Calculated properties

PBEsol ΔSCF on r²SCAN+rVV10 geometries run on a-HfO2 (6.7 F/nm²), surface Hf atom (bonded to 3 O and 4 F, and to Cl of the adsorbate; 2.7 Å below the adsorbate-free surface's top heavy atom) beside intact adsorbed HCl, 0.84 nm⁻² coverage (remark: its lab check passed, but had no case like this; one small patch, and a learned potential made the glass; the surface is metastable, as it has a lower form; at best metastable, as a reacted form is lower; less sure for a transition metal in a compound) finished: Hf 4f7/2 chemical shift referenced to the substrate's own Hf 4f7/2 line = 0.87 eV